{"formula": "ZnNiMn3O8", "sg": "R-3m", "xc": "r2SCAN+U", "ΔH_f [eV/atom]": -1.70}
{"formula": "Al2Si6C7O", "sg": "Pmc21", "xc": "HSE06", "computed energy band gap [eV]": 3.25}
{"formula": "tetragonal Zr3GeO8", "sg": "I-42m", "xc": "r2SCAN (on a learned potential's structures, which DFT didn't relax again where its forces were small, with any size correction from that potential's own relaxations)", "lowest energy barrier for long-range migration of interstitial Cu [eV]": 1.17}
{"formula": "monoclinic PtTa2S6", "sg": "Cc", "xc": "r2SCAN+rVV10", "ΔH_f [eV/atom]": -0.97}
{"formula": "tetragonal MnLa2O4", "sg": "P42/ncm", "case": "(102) surface", "xc": "r2SCAN+U", "surface energy σ [J m-2]": 0.90}
{"formula": "monoclinic SnLi2Te3", "sg": "C2/m", "xc": "r2SCAN+rVV10", "mass density [g/cc]": 5.36, "energy relative to the most stable decomposition products [meV/atom]": 66, "cohesion energy [eV/atom]": 2.99, "DOS at E_F [per eV per atom]": 0.17}
{"formula": "orthorhombic Sn2RhCa", "sg": "Cmcm", "xc": "r2SCAN", "ΔH_f [eV/atom]": -0.70}
{"formula": "NiAuSn8", "sg": "C222", "xc": "r2SCAN", "elastic shear modulus [GPa]": 27, "Young's modulus [GPa]": 70}
{"formula": "monoclinic Y2LiSbO6", "sg": "P21/c", "xc": "r2SCAN", "mass density [g/cc]": 5.66, "cohesion energy [eV/atom]": 5.83}
{"formula": "Ca4TiN4", "sg": "P-1", "xc": "r2SCAN", "ΔH_f [eV/atom]": -1.35}
{"formula": "orthorhombic Pt6RhGe", "sg": "Cmcm", "xc": "r2SCAN", "ΔH_f [eV/atom]": -0.15}
{"formula": "monoclinic NbAl6AgBa16Sb8S40", "sg": "Cm", "xc": "HSEsol", "total magnetic moment per atom [μ_B/atom]": 0.00}
{"formula": "Ag11V12O36", "sg": "Cm", "xc": "r2SCAN", "largest site-resolved magnetic moment [μ_B]": 0.14, "magnetization [T]": 0.02, "abs((N_↑ − N_↓)/(N_↑ + N_↓)) at E_F [%]": 75, "E(lowest non-FM order) − E(FM) [meV per magnetic atom]": 7}
{"formula": "monoclinic AlBeCdAgS4", "sg": "Pc", "case": "(010) surface", "xc": "r2SCAN+rVV10", "IP [eV]": 6.47}
{"formula": "trigonal Al2AgNaO4", "sg": "P-3m1", "case": "(01-13) surface", "xc": "r2SCAN+rVV10", "surface energy σ [J m-2]": 1.34}
{"formula": "monoclinic CuBaTeF", "sg": "P21/m", "xc": "r2SCAN", "atomic volume [Å³/atom]": 23.0}
{"formula": "YIr3B", "sg": "Pc", "xc": "r2SCAN", "mass density [g/cc]": 14.90, "energy relative to the most stable decomposition products [meV/atom]": 12, "cohesion energy [eV/atom]": 7.06, "DOS at E_F [per eV per atom]": 0.52}
{"formula": "2H-moly disulfide", "sg": "P63/mmc", "experimental value": "density 5060 kg/m³ (hexagonal, 298 K)", "xc": "vdW-DF-cx", "mass density [g/cc]": 5.04, "energy relative to the most stable decomposition products [meV/atom]": -295}
{"formula": "orthorhombic Ti3CsO6", "sg": "Immm", "xc": "r2SCAN+rVV10", "remark": "the magnetic order is undecided", "total magnetic moment per atom [μ_B/atom]": 0.10}
{"formula": "cadmium germanium diphosphide chalcopyrite", "experimental value": "density 4.48 g/cm³ (chalcopyrite)", "xc": "r2SCAN", "mass density [g/cc]": 4.57, "energy relative to the most stable decomposition products [meV/atom]": -18, "cohesion energy [eV/atom]": 3.10}
{"formula": "LiCuP2N4", "sg": "P2221", "xc": "r2SCAN", "computed energy band gap [eV]": 2.12}
{"formula": "orthorhombic Al4Ge3Sb4SiO24", "sg": "Pmm2", "case": "(100) surface", "xc": "r2SCAN+rVV10", "electron affinity (semilocal DFT) [eV]": 5.44, "ionization energy (IE) calculated with a semilocal XC functional [eV]": 8.28}
{"formula": "monoclinic LiSi8As3", "sg": "P21/m", "case": "(001) surface", "xc": "r2SCAN", "remark": "on (001), O next to Li, H to As", "E_ads(dissociated H2O, adjacent fragments, r2SCAN) [eV]": -1.32}
{"formula": "hexagonal Tl2GeO3", "sg": "P63/mmc", "case": "(10-10) surface", "xc": "r2SCAN", "surface energy σ [J m-2]": 0.23}
{"formula": "tetragonal Pt8Ge", "sg": "I4/mmm", "xc": "r2SCAN", "ΔH_f [eV/atom]": -0.09}
{"formula": "rhombohedral Sn3Hf6C4", "sg": "R3m", "xc": "r2SCAN", "mass density [g/cc]": 11.40, "energy relative to the most stable decomposition products [meV/atom]": 69, "cohesion energy [eV/atom]": 6.84, "DOS at E_F [per eV per atom]": 0.31}
{"formula": "orthorhombic WV3O8", "sg": "Cmmm", "xc": "r2SCAN", "atomic volume [Å³/atom]": 10.3}
{"formula": "cubic PtPbTe", "sg": "P213", "xc": "r2SCAN", "atomic volume [Å³/atom]": 24.8}
{"formula": "rhombohedral In17GdSiSe8S9", "sg": "R3m", "xc": "r2SCAN+rVV10", "computed energy band gap [eV]": 0.68}
{"formula": "monoclinic InZnMg3SbTe4", "sg": "Cm", "xc": "a search for surface states (r2SCAN)", "remark": "may differ on a face or cut of like energy", "computed band gap narrowing due to unoccupied surface states [eV]": 0.00, "computed energy by which filled surface states extend into the bandgap [eV]": 0.09, "computed total extent of surface states into the band gap [eV]": 0.09}
{"formula": "hexagonal carborundum", "sg": "P63", "case": "element: C", "xc": "r2SCAN, initial state alone", "site-averaged C 1s BE (initial-state approximation) [eV]": 281.80, "span of 1s core-level energies over all carbon sites without final-state effects [eV]": 0.27}
{"formula": "orthorhombic CoRe3B3", "sg": "Cmcm", "xc": "r2SCAN, with the LDA for the positron", "positron bulk lifetime τ_b [ps]": 89}